First-principles data

PBEsol run on CuGaSe2 in I41/amd (remark: doubtful: it includes the strain energy of another functional's geometry) finished: ΔHf = -0.26 eV atom⁻¹; vs measured: CuGaSe2 (I-42d): formation enthalpy -316.6 kJ/mol
PBE run on Au2In in P63/mmc finished: ΔHf = -0.09 eV atom⁻¹
LAK run on NbHfSr₂O₆ in P4/mmm, No. 123 (remark: doubtful: it includes the strain energy of another functional's geometry) finished: ΔHf = -3.37 eV atom⁻¹
PBE+D3(BJ) run on MoWS₂Te₂ in P6̄m2, No. 187 finished: ΔHf = -0.46 eV atom⁻¹
PBEsol run on AgMo₃S₃ in P6₃/m, No. 176 (remark: doubtful: it includes the strain energy of another functional's geometry) finished: ΔHf = -0.47 eV atom⁻¹
LDA run on Zn2PbTe3 in P3m1 finished: ΔHf = -0.25 eV atom⁻¹
PBE+D3(BJ) run on NbSbBr in P3m1 finished: ΔHf = -0.38 eV atom⁻¹
r2SCAN+rVV10 run on MoHfCN in R3m, No. 160 (remark: doubtful: it includes the strain energy of another functional's geometry) finished: ΔHf = -0.96 eV atom⁻¹
PBE+D3(BJ) run on PtZrS₂Se₂ in P2/m, No. 10 finished: ΔHf = -0.87 eV atom⁻¹
PBE run on MoTiB₄ in Pmmm, No. 47 (remark: doubtful: it includes the strain energy of another functional's geometry) finished: ΔHf = -0.70 eV atom⁻¹
MACE-MPA-0 (machine-learned potential) run on InS (indium(II) sulfide) in Pnnm, No. 58 (remark: doubtful: it relaxed to a cell whose proportions differ from the given one's by over 8%) finished: ΔHf = -0.51 eV atom⁻¹; vs measured: formation enthalpy -138.1 kJ/mol (298.15 K)
PBE run on LiNa₄F₅ in I4/mmm, No. 139 finished: ΔHf = -2.72 eV atom⁻¹
PBEsol run on Zr₄HfO₁₀ in I4/m, No. 87 finished: ΔHf = -3.54 eV atom⁻¹
PBE run on GaBAsSb in P3m1 finished: ΔHf = 0.21 eV atom⁻¹
MS2 run on Ti₂CsP₂ in I4/mmm, No. 139 (remark: doubtful: it includes the strain energy of another functional's geometry) finished: ΔHf = -0.81 eV atom⁻¹
PBE run on Co₆Mn₃Nb₂Ta in P6₃mc, No. 186 finished: ΔHf = -0.12 eV atom⁻¹
LDA run on NbP (niobium monophosphide) in P6̄m2, No. 187 (remark: doubtful: it includes the strain energy of another functional's geometry) finished: ΔHf = -1.09 eV atom⁻¹
PBEsol run on PbSi₅C₆ in P3m1, No. 156 finished: ΔHf = 0.16 eV atom⁻¹
r2SCAN run on PdPtGeSi in P2₁/m, No. 11 (remark: doubtful: it includes the strain energy of another functional's geometry) finished: ΔHf = -0.53 eV atom⁻¹
LDA run on TaLi₇S₆ in R3, No. 146 finished: ΔHf = -1.33 eV atom⁻¹
PET-OMat-S (machine-learned potential) run on HfSi₄C₃Ge₂ in R3m, No. 160 (remark: doubtful: it includes the strain energy of another functional's geometry) finished: ΔHf = 0.05 eV atom⁻¹
PBEsol run on YScO₃ (yttrium orthoscandate) in P2/m, No. 10 finished: ΔHf = -3.76 eV atom⁻¹
PBE+D3(BJ) run on GaB₃N₃P in P3m1, No. 156 finished: ΔHf = 0.10 eV atom⁻¹
PBE run on Ga4As3Sb in Pmm2 finished: ΔHf = -0.29 eV atom⁻¹